DFT results

gas-phase dissociative electron attachment e⁻ + Mg(iPr)Cl → Mg(iPr)⁻ + Cl by r2SCAN-D4//ωB97X-D3(BJ) (remark: not checked against measurements) => thermochemical threshold Eth(0 K) 3.96 eV
the reaction BHF* → BF* + H* on Mo(110) by optB88-vdW//rev-vdW-DF2 (remark: the same calculation in rev-vdW-DF2 missed its lab check) => transition-state energy relative to the adsorbed reactant 0.08 eV